Calculated properties

| Crystal | Space group | System | Theory | Remark | Result |
|---|---|---|---|---|---|
| tungsten mononitride | Pm-3m | V_W–Br complex, Br at W vacancy, 3 W and 7 N neighbours, host N displaced off lattice sites, vacancy formation included, Br2 gas and elemental W references | r²SCAN+rVV10 on rescaled r²SCAN geometries | not checked against measurements | solution energy without ZPE correction 4.64 eV; impurity solution energy after r2SCAN zero-point correction 4.67 eV |
| a-GeS2 | - | one Ne atom | rev-vdW-DF2 on r²SCAN+rVV10 geometries | not checked against measurements; a learned potential made the glass; in some cells a lower site may be missing | incorporation energy at the lowest-energy site (relative to the isolated gas species, negative if bound, median of 5 supercells) -0.08 eV |
| bare Ru(0001) surface | - | band of the Ti-Cl stretch of Cl bonded to Ti (mixed with the symmetric Ru-Ti stretch of Ti bonded to Cl and three Ru; one mode per cell) at the reacting site after the step TiCl2* → TiCl* + Cl* (earlier: TiCl4 dissociates at its bond to Cl, then the fragment gives Cl to the face), cell area 1.0 nm² | rev-vdW-DF2 | not checked against measurements; the product may have lower forms | per-cell infrared absorption intensity for light polarized normal to the surface 58 km/mol |
| amorphous indium-zinc oxide (1:1 In:Zn) | - | O atom (neighbours In at 2.01 Å (which has 4 O), In at 2.07 Å (6 O), In at 2.10 Å (6 O)), non-defective cell, melt-quench realization 7, spectrum broadened by 1 eV, photon energies calibrated using the experimental ZnO peak | r²SCAN with a full core hole | not checked against measurements; a learned potential made the glass | peak absorption cross section at the oxygen K edge (1st peak out of 4) 0.89 Mb; oxygen K-edge photoabsorption cross section at peak 2 of 4 0.67 Mb; O K-edge XANES peak cross-section (peak 3 of 4) 0.72 Mb; cross section at the 4th of 4 maxima in the O K-edge XANES 0.37 Mb |
| non-crystalline In–Ga–Zn oxide with [In]:[Ga]:[Zn] = 3:2:1 | - | O atom (bonded to 3 In; 2.94 Å from the defect) at an O vacancy (charge +2; the missing O was bonded to 4 In; nearest metals In at 2.4 Å, In at 2.4 Å, In at 2.6 Å, In at 2.7 Å and Ga at 3.3 Å) | LAK on r²SCAN geometries | such values missed their lab check; a learned potential made the glass; includes a lasting rearrangement of the glass | ¹⁷O quadrupole coupling C_Q (eQV_zz/h) 5.00 MHz |
| WCl5 + GeH3Cl abstraction channel of the gas-phase WCl6 + GeH3 reaction | - | - | collision theory for hard spheres 5 Å across | not checked against measurements; no saddle was found, and the real rate may be far lower | common logarithm of an upper bound on the second-order rate coefficient in cm³ molecule⁻¹ s⁻¹ at 100 °C in the infinite-pressure limit -9.6; common logarithm of an upper bound on the second-order rate coefficient in cm³ molecule⁻¹ s⁻¹ at 200 °C in the infinite-pressure limit -9.5; common logarithm of an upper bound on the second-order rate coefficient in cm³ molecule⁻¹ s⁻¹ at 300 °C in the infinite-pressure limit -9.5; common logarithm of an upper bound on the second-order rate coefficient in cm³ molecule⁻¹ s⁻¹ at 400 °C in the infinite-pressure limit -9.4 |
| an O vacancy near the interface of amorphous HfO2 on amorphous Al2O3 | - | 5.0 Å into the amorphous Al2O3 from interface 1 | HISS | one site in one model; a metastable level in HSE06; includes a wider rearrangement of the stack; an unsure charge correction; the same calculation in HSE06 missed its lab check | defect level (+1/0) above E_V of a-HfO2 3.99 eV |
| Mo in place of one Ti atom 1.1 Å below the Si/Ti-terminated Ti5Si3(0001) surface | - | - | r²SCAN+rVV10 on rescaled rev-vdW-DF2 geometries | the same calculation in rev-vdW-DF2 missed its lab check on pure metals; the slab may have a lower magnetic state | ΔE_sub (Mo from Mo(s), Ti to Ti(s)) 0.37 eV; E_seg (vs. equivalent site 3.8 Å deep, negative when this site is preferred) 0.14 eV |
| iridium | Fm-3m | unsupported (111) film with a thickness of 5.12 nm, made, number of atomic layers: 23, T: 300 K, transport axis: [1-21] | r2SCAN | not checked against measurements | ballistic Landauer conductance per unit width at μ − E_F = -0.2 eV 112 G₀/nm; ballistic Landauer conductance per unit width at μ − E_F = -0.1 eV 109 G₀/nm; ballistic Landauer conductance per unit width at μ − E_F = +0.1 eV 109 G₀/nm; ballistic Landauer conductance per unit width at μ − E_F = +0.2 eV 108 G₀/nm |
| splitting of surface-bound Ta(CH3O)2(NH2) into surface-bound Ta(CH3O)2 and NH2 on the nitrogen-terminated (10-11) face of the epsilon phase of TaN | - | - | harmonic transition-state theory on rev-vdW-DF2 | this method missed its lab check on barriers | log10 k_fwd (s⁻¹) at 200 °C 7.8; log10 k_fwd (s⁻¹) at 300 °C 8.9; log10 k_fwd (s⁻¹) at 400 °C 9.7; common logarithm of the rate constant of the back reaction in s⁻¹ per site, at 300 °C and unit coverages 4.2 |
| gaseous Te(tBu)F | - | name: (tert-butyl)fluorotellurium | binary-encounter-Bethe (BEB) theory on G0W0 levels//ωB97X-D3(BJ) | not checked against measurements | electron energy at the peak of the ionisation cross section 72 eV |
| the aqueous cleavage of the Si-O bond of SiF3-OAl(OH)2(H2O) (a cluster model of a silicate of Al) by HF with H3O⁺ | - | 3 further explicit waters, etchant at 1 mol/L, its parts already together, associative path | ωB97M-V/SMD//B3LYP-D4 | this method missed its lab check; includes the metal's uptake of water; the metal may hold too few waters; forms with a further bridge, which can be much lower, were left out | ΔE_elec of the adduct intermediate Int3 vs. separated reactants -169.5 kJ/mol; 2-H-transfer TS4 electronic energy relative to the reactant asymptote -152.4 kJ/mol; ΔE_elec of adduct IM4 relative to the isolated reactants -178.9 kJ/mol; ΔE_elec of TS5 (Si-O bond rupture) relative to infinitely separated reactants -124.2 kJ/mol; ΔE_el(separated reactants → product complex) -147.2 kJ/mol |
| gaseous Sn(SiH3)3 | - | name: tris(silyl)tin | G0W0@ωB97X-D3(BJ)//ωB97X-D3(BJ) | not checked against measurements | binding energy of occupied level 7 counted down from the HOMO, degenerate levels counted once 14.7 eV; binding energy of occupied level 8 counted down from the HOMO, degenerate levels counted once 17.8 eV; binding energy of occupied level 9 counted down from the HOMO, degenerate levels counted once 18.4 eV |
| organosilicate glass (SiCOH) with CH3/Si = 1 (Si22C22O33H66 model) | - | reaction Si-O + H2S → Si-SH + H-O of one molecule with one Si-O bond, representative scissile bond of 1.61 Å, attacked Si center bearing 3 O and 1 C, departing O 2-fold coordinated by Si with a bond angle of 149° | rev-vdW-DF2 on r²SCAN+rVV10 geometries | not checked against measurements; the glass is a bond-switching model | relative energy ΔE of the reactant complex (free gas + empty glass = 0) -0.43 eV |
| niobium | Im-3m | substitutional Hf dopant | r2SCAN | - | Bader charge on Hf 0.74 e; atomic magnetic moment of hafnium 0 μB; relaxation volume 3.7 Å3; closest Hf-Nb contact 2.92 Å |
| 4H-silicon carbide | - | S-for-C substitution, 4H polytype, charge +1, spin 1/2, on the hexagonal site of C, about Cs symmetry, nucleus: C with 4 Si at 1.88 to 1.89 Å, 3.56 Å from the atom with the most spin, mean of 2 alike | HSE06 | - | ¹³C hyperfine A-tensor eigenvalue closest to zero 23.4 MHz; ¹³C hyperfine tensor eigenvalue with the second-largest absolute value 23.5 MHz; A(¹³C) principal value (largest in magnitude) 24.0 MHz; core-polarization contribution to the ¹³C isotropic hyperfine coupling constant 0.74 MHz |
| diamond (carbon) | - | interstitial Li atom, charge state +1 | PBEsol (partly with r²SCAN force constants) + T-matrix | not checked against measurements; from a small supercell, whose images affect the defect strongly | lowest resonant phonon-scattering frequency, sharp or broad, from the scattering phase shifts 26 THz |
| monoclinic zirconia | - | defect pair of an Y-for-Zr substitution and the O vacancy, charge 0, spin 1/2, on the O site with 3 Zr at a mean 2.09 Å, about C1 symmetry, nucleus: Zr with 7 O at 2.06 to 2.27 Å, 3.4 Å from the atom with the most spin | HSE06 | hardly checked against measurements for such a metal; much of the isotropic part may be the PAW potential's error; the isotropic part is numerically unsure by about 3 MHz; the orbital term is left out, and may be large; the isotropic part lacks core polarization | ⁹¹Zr isotropic hyperfine coupling constant -8.32 MHz |
| amorphous HfSiO4 | - | reaction Hf-O + H2S → Hf-SH + H-O of one molecule with one Hf-O bond, at one 2.07 Å bond picked as typical, with the attacked Hf bonded to 6 O, and the leaving O to 1 Si and 2 Hf at angles of 100° and 141° to the bond | rev-vdW-DF2 on r²SCAN+rVV10 geometries | barely checked against measurements; a learned potential made the glass; probably about 0.2 eV too low, to judge by coupled cluster on molecules; the search is unsure in glasses with a metal; the attacked bond doesn't fully break | energy of the transition state with respect to the separated reactants (free molecule and glass) 1.88 eV; E_a (from the molecule's lowest state next to the bond) 0.62 eV |
| a Si dangling bond (backed by two Si and one Ge) near the interface of SiO2 on Si0.75Ge0.25(110) strained to Si | - | 0.8 Å into the Si0.75Ge0.25 from interface 2, total charge +1, reaction: Si-H + H in a bond of the channel → bare Si + H2 | r2SCAN | one path at one site in one model; the same calculation in HSE06 missed its lab check | E_TS relative to isolated DB⁰ + H2(g) + h⁺ at the Si0.75Ge0.25 VBM 0.97 eV; final-state energy E_FS measured from the separated neutral dangling bond, gas-phase H2 and hole at the top of the Si0.75Ge0.25 valence band 0.36 eV |
| β-ZrF4(100) bearing one additional ZrF4 unit | - | reaction Zr(NMe2)3* + F* + Ga(NMe2)3(g) → Zr(NMe2)4* + GaF(NMe2)2(g) at the added Zr atom (originally bonded to 6 F), 1.54 nm² surface cell | rev-vdW-DF2//r²SCAN+rVV10 | not checked against measurements; a state may be metastable | ligand uptake energy (negative = exothermic) 0.91 eV |
| GaAlSb2 | P-4m2 | Sn-for-Ga substitution, chemically ordered alloy, elemental reservoirs (Δμ_i = 0 for all species) | rev-vdW-DF2 with HSE06 band edges | not checked against measurements | formation energy for E_F in the middle of the band gap 0.70 eV; preferred defect charge q with the electron chemical potential at mid-gap 1 e |
| aqueous species RuI(H2O)5⁺ | - | octahedral structure, 2S + 1 = 1 | ωB97M-V/SMD//B3LYP-D4 with no outer waters | - | WBI(Ru–I) 0.50; lowest Wiberg index between ruthenium and an aqua ligand 0.25; largest Ru–O(water) Wiberg bond index 0.29 |
| non-crystalline In–Ga–Zn oxide with [In]:[Ga]:[Zn] = 1:4:1 | - | O atom (bonded to 3 Ga at 1.84 to 1.98 Å), defect-free, melt-quenched sample 3 | r²SCAN with semicore states | such values missed their lab check; a learned potential made the glass | ¹⁷O quadrupole coupling C_Q (eQV_zz/h) 5.25 MHz |